Computed values

tetragonal AgGaGeSe₄ (I-4), holes in the valence band | HSE06 + spin-orbit coupling | Seebeck coefficient S at T = 600 K and doping concentration 1e+18 cm⁻³ 757 uV/K | Seebeck coefficient S at T = 600 K and doping concentration 1e+19 cm⁻³ 559 uV/K | Seebeck coefficient S at T = 600 K and doping concentration 1e+20 cm⁻³ 363 uV/K | Seebeck coefficient S at T = 600 K and doping concentration 1e+21 cm⁻³ 176 uV/K
cubic CaTa₂O₆, electron transport | r2SCAN + spin-orbit coupling | Seebeck coefficient S at T = 600 K and doping concentration 1e+18 cm⁻³ -616 uV/K | Seebeck coefficient S at T = 600 K and doping concentration 1e+19 cm⁻³ -419 uV/K | Seebeck coefficient S at T = 600 K and doping concentration 1e+20 cm⁻³ -233 uV/K | Seebeck coefficient S at T = 600 K and doping concentration 1e+21 cm⁻³ -94 uV/K
hexagonal HoAuGe (P6₃mc), holes in the valence band | r2SCAN + spin-orbit coupling (remark: The undoped crystal's own electrons and holes change the coefficient by 10 μV/K or more up to 10²⁰ per cm³ at 300 K, up to 10²⁰ at 600 K and up to 10²⁰ at 900 K, and the second set's often at heavier doping and lower temperature too. Those values, of which some even have their sign reversed, hang on the overlap, and on giving electrons and holes the same relaxation time. r2SCAN can close a real gap. In the DFT code and without spin-orbit coupling, HSE06 gives these bands no gap) | Seebeck coefficient S at T = 600 K and doping concentration 1e+18 cm⁻³ -30 uV/K | Seebeck coefficient S at T = 600 K and doping concentration 1e+19 cm⁻³ -28 uV/K | Seebeck coefficient S at T = 600 K and doping concentration 1e+20 cm⁻³ -12 uV/K | Seebeck coefficient S at T = 600 K and doping concentration 1e+21 cm⁻³ 34 uV/K
triclinic ZnAl₂SeS₃ (P1), holes in the valence band | HSE06 + spin-orbit coupling | Seebeck coefficient S at T = 600 K and doping concentration 1e+18 cm⁻³ 739 uV/K | Seebeck coefficient S at T = 600 K and doping concentration 1e+19 cm⁻³ 541 uV/K | Seebeck coefficient S at T = 600 K and doping concentration 1e+20 cm⁻³ 345 uV/K | Seebeck coefficient S at T = 600 K and doping concentration 1e+21 cm⁻³ 161 uV/K